Formula, System, Method, Zero-point correction to the adsorption energy before reaction [eV], Zero-point correction to the reaction energy (from the separated reactants to the product) [eV]
bare Si(100)-p(2×2) with buckled dimers, "reaction AlEt3 → AlEt2* + Et* (dissociative adsorption), 1.18 nm² cell", r2SCAN+rVV10, -0.02, 0.06